Simulation summary

When the CoCu3Al6(10-12) surface (#156) (ISPIN = 1) is calculated with r²SCAN, the surface energy is 1.52 J/m2.
We ran r²SCAN on the (302) surface of Cd11In (Amm2) and found that its surface energy is 0.46 J/m2.
When the (112) surface of ZrMnSi2 (Immm) is calculated with GGA-PBEsol, the surface energy is 2.41 J/m2.
We ran r²SCAN+rVV10 on the (101) surface of BaGe2P2 (P42mc) (remark: may be polar) and found that its surface energy is 0.85 J/m2.
We ran GGA-PBEsol on the LiY6Ni2(100) surface (#71) (ISPIN = 1) and found that its surface energy is 1.03 J/m2.
When the chalcopyrite CuInSe2(102) surface (#122) is calculated with r²SCAN, the surface energy is 0.46 J/m2.
We ran r²SCAN+rVV10 on the cubic Rb3Bi(110) surface and found that its surface energy is 0.31 J/m2.
When the Co3Ni7(310) surface (#12) is calculated with r²SCAN, the surface energy is 2.45 J/m2.